Computed values

[PET-OMat-S (machine-learned potential)] Co4GeSi3 (P21), +1.5% uniaxial strain along [001]: energy relative to the unstrained cell = 1.994 meV/atom, uniaxial stress, positive in tension = 3.747 GPa
[PET-OMat-S (machine-learned potential)] Al3GaN2As2 (Fmm2), +1.5% [001]/[010] shear strain: energy relative to the unstrained cell = 0.782 meV/atom, shear stress = 0.964 GPa
[DFT-PBE] Ga3AsSb2 (Imm2), -2.4% strain along the [100] axis, no transverse cell relaxation: energy relative to the unstrained cell = 5.062 meV/atom, uniaxial stress, positive in tension = -2.488 GPa
[BLYP] Al2NP (R3m), +1.6% uniaxial strain parallel to [1-100]: energy relative to the unstrained cell = 1.753 meV/atom, uniaxial stress, positive in tension = 2.206 GPa
[DFT-PBEsol] MgZnO2 (R3m), under biaxial strain of +2.4% in the (0001) plane, other dimensions fixed: energy relative to the unstrained cell = 12.37 meV/atom, mean in-plane stress, positive in tension = 6.930 GPa
[PET-OMAD-S (machine-learned potential)] ZrPtS2Se2, two-dimensional structure, uniaxial strain of +4.5% parallel to the shortest primitive vector, no Poisson relaxation: energy relative to the unstrained cell = 16.05 meV/atom, uniaxial stress, positive in tension = 3.169 N/m
[DFT-PBEsol] Ge3Si3N8 (C2), +2% (010) biaxial strain: energy relative to the unstrained cell = 7.930 meV/atom, mean in-plane stress, positive in tension = 6.178 GPa
[PBE+D3(BJ)] FeTaP2I2 (P-6m2), -0.8% (0001) biaxial strain (remark: doubtful): energy relative to the unstrained cell = 1.401 meV/atom
[PET-OMAD-S (machine-learned potential)] PdPt5Ge3 (Amm2), +3.6% [100]/[001] shear strain: energy relative to the unstrained cell = 4.018 meV/atom, shear stress = 2.373 GPa
[PET-OMAD-S (machine-learned potential)] MoPAs (Cmc21), +2.4% uniaxial strain along [100]: energy relative to the unstrained cell = 4.665 meV/atom, uniaxial stress, positive in tension = 4.135 GPa
[rev-vdW-DF2] Hf3TiSe8, two-dimensional structure, εyy = +1%, other strain components zero, y in-plane and ⊥ shortest lattice vector: energy relative to the unstrained cell = 0.855 meV/atom, uniaxial stress, positive in tension = 0.721 N/m
[PET-OMat-S (machine-learned potential)] CuNiO4, two-dimensional structure, ε_biax = +1% in plane: energy relative to the unstrained cell = 1.781 meV/atom, mean in-plane stress, positive in tension = 1.173 N/m
[rigid-ion Morse (force field)] Mg3ZnO4 (Cmmm), -1.6% uniaxial strain parallel to [010]: energy relative to the unstrained cell = 1.967 meV/atom, uniaxial stress, positive in tension = -4.314 GPa
[DFT-PBEsol] PbO, sheet, -3% uniaxial strain in its plane, at right angles to a shortest lattice vector: energy relative to the unstrained cell = -0.219 meV/atom, uniaxial stress, positive in tension = 0.033 N/m
[SevenNet-l3i5 (machine-learned potential)] Hf3Zr3Ti2O16 (C2), -1% (010) biaxial strain: energy relative to the unstrained cell = 2.158 meV/atom, mean in-plane stress, positive in tension = -3.148 GPa
[PET-OMAD-S (machine-learned potential)] FePdAs2Se2 (P21), +4.5% shear strain between [100] and [010]: energy relative to the unstrained cell = 7.043 meV/atom, shear stress = 2.927 GPa